Calculations on monoclinic TiPtSTe₃ (space group #6) with r2SCAN+D3(BJ) (remark: without LO-TO splitting) yield a highest-frequency Γ mode without LO–TO splitting of 342 1/cm.
Calculations on Al3Au2Zn (space group P4/mmm) with r2SCAN meta-GGA yield a V/N of 16 Å^3/atom.
With rVV10, we obtain for Mg2MnI6 (space group C2/m) (on the lattice of Mg2CaI6) a total magnetic moment per atom of 0.6 Bohr magnetons per atom.
Calculations on rhombohedral CsRbK₂ZnSb₂ (space group #160) with r2SCAN meta-GGA yield a lowest q = 0 optical phonon frequency ν_opt (minus sign if imaginary) of 19.85 1/cm.
With HISS, we obtain for Sc2PtAg (space group P4/mmm) a calculated bandgap energy of 0.0 eV.
With r2SCAN meta-GGA, we obtain for trigonal Ag₂SnF₆ (space group #162) a static dielectric constant of 7.
With AM05, we obtain for Ca2PdCuP2 (space group P-6m2) a density of electronic states g(E) within roughly 0.2 eV on either side of the Fermi level of 0.229 states/eV per atom.
With MACE-MPA-0 (machine-learned potential), we obtain for L12 FePd3 (space group Pm-3m) (at 7.5 GPa) a V/N of 14 Å^3/atom.
With rVV10, we obtain for triclinic BiTe₂ (space group #2) a formation energy of -0.1 eV/atom.
Calculations on orthorhombic ordered BeTe₀.₅Se₀.₅ (space group #65) with HLE16 yield an orientationally averaged effective hole mass (harmonic average) of 0.585 m_e.
With HSE06 hybrid DFT, we obtain for hexagonal AuInBi (space group #186) a density of electronic states g(E) within roughly 0.2 eV on either side of the Fermi level of 0.393 states/eV per atom, a G_Hill of 12.26 GPa, a Young's modulus (Voigt–Reuss–Hill average) of 34.38 GPa, a c11 of 83.20 GPa, a c12 of 55.17 GPa and a c13 of 48.19 GPa.
Calculations on cubic VCo₂Zn (space group #225) with PBEsol+DMFT yield a maximum dynamically screened moment of a d shell in the paramagnetic state of 0.387 μB, a largest instantaneous d-shell magnetic moment of 1.861 μB and a mass enhancement factor of 1.672.
Calculations on trigonal LaYAl₂In₂ (space group #164) (at the lattice parameters of LaYZn₂In₂) with DFT (PBEsol) yield an average nearest-neighbor distance of 2.870 Å and a mean distance between the aluminum site and the 3 closest atoms of 2.675 Å.
With DFT (PBEsol), we obtain for ZnSc2SSe3 (space group P1) (remark: doubtful) an orientationally averaged effective hole mass (harmonic average) of 2.446 m_e.
With DFT (PBEsol), we obtain for cubic KNa₂As (space group #225) an electron effective mass m* of 0.07 m_e.
With BLYP, we obtain for cubic perovskite cesium cadmium chloride ((001) plane strained biaxially by +4.5%, remaining dimensions unchanged) a lowest q = 0 optical phonon frequency ν_opt (minus sign if imaginary) of -36.50 1/cm.